Computed values

* Ra2VWO6 (Fm-3m), element: V: harmonic phonons (r2SCAN+U, with PBE+U's Born charges) r2SCAN+U frequency of the lowest zone-center optical mode (imaginary reported as negative) 102 cm-1, max. phonon frequency at q = 0 (r2SCAN+U, without NAC) 718 cm-1, lowest vibrational frequency among modes that double the unit cell (r2SCAN with Hubbard U, negative for an unstable mode) 70 cm-1, largest imaginary phonon frequency (r2SCAN+U, reported as negative, 0 if none) 0 cm-1, phonon ω_max (r2SCAN+U) 721 cm-1, mean phonon wavenumber at the r²SCAN+U level 310 cm-1